Crystal  Symmetry  System  Theory  Calculated Eg [eV]
Hf2Ti2CN3  Cm  biaxially strained by +1.6% in the (001) plane, cell otherwise fixed  r2SCAN meta-GGA  0.00
Pb4Sn2S4TeSe  Amm2  biaxially strained by +1% in the (001) plane, cell otherwise fixed  DFT (PBE)  0.86